DFT results

Crystal	Space group	System	Functional	Result	expt.
Na2TeO4	#60	-	r²SCAN+rVV10	formation energy -1.63 eV per atom	Na2TeO4 (phase not stated): formation enthalpy -313 kcal/mol, or -1.94 eV/atom (298 K)
GeC6As2H18Cl4	#14	-	r²SCAN+rVV10	density 2.12 g/cm³; energy above competing phases 44 meV/atom; cohesive energy 3.68 eV/atom	-
ZrAsTe	#129	-	r²SCAN+rVV10	shear modulus 37 GPa; Young's modulus 97 GPa	-
CuTaO3	R-3c	-	DD-RSH-CAM with spin-orbit coupling	calculated excess of the least direct gap over the band gap by DD-RSH-CAM 0.03 eV	-
TaSb3O7	#20	-	HSE06	calculated band gap 2.12 eV	-
Mo4GaAlC2	#187	-	r2SCAN	volume 13.2 Å³ per atom	-
AgCuIn2S4	#82	-	r²SCAN+rVV10	shear modulus 19 GPa; Young's modulus 53 GPa	-
CsLiZnTe2	#119	(105) surface plane	r²SCAN+rVV10	surface energy 0.37 J/m²	-
HfZr4C4	I4/m	-	r2SCAN	shear modulus 141 GPa; Young's modulus 340 GPa	-
NiGeSb	#14	-	r2SCAN	shear modulus 55 GPa; Young's modulus 142 GPa	-
Rb2CdSnTe4	#121	-	r2SCAN	formation energy -0.81 eV per atom	-
Pr2Sn2O7	#227	-	the study of doping limits (r²SCAN, against HSE06's band edges)	n-type doping limit below the conduction-band bottom -0.04 eV; p-type doping limit above the valence-band top 1.02 eV	-
Sc3Ru2ZnC	#123	-	r2SCAN	net magnetic moment 0.00 μB per atom	-
Pt2PdSi	#62	(111) surface plane	r2SCAN	surface energy 1.61 J/m²	-
Ag2MgGeTe4	#121	V_Ag^{×} center	r²SCAN+rVV10	change of the net moment by a vacancy 0.00 μB	-
YAlGeO5	#55	(201) surface plane	r2SCAN	surface energy 1.45 J/m²	-